DD-PBE0 on HSE06 geometries predicts that the (Y_Hf + Cuᵢ) complex in baddeleyite-type hafnium dioxide (charge -1, spin 1/2, about C1 symmetry, nucleus: Hf with 7 O at 2.08 to 2.27 Å and 1 Cu at 2.70 Å, 2.7 Å from the atom with the most spin) (remark: hardly checked against measurements for such a metal; this charge is never the stable one; the orbital term is left out, and may be large; the isotropic part lacks core polarization) has an isotropic ¹⁷⁷Hf hyperfine coupling a of -0.45 MHz and an axial ¹⁷⁷Hf hyperfine coupling b (A∥ = a + 2b) of 4.30 MHz.